Calculated properties

HSE06 run on triclinic Nb3VO10 [P1] (remark: doubtful: it includes the strain energy of another functional's geometry) finished: mixing energy relative to Nb2O5 and V2O5 in the C2/c structure = 10.72 meV atom⁻¹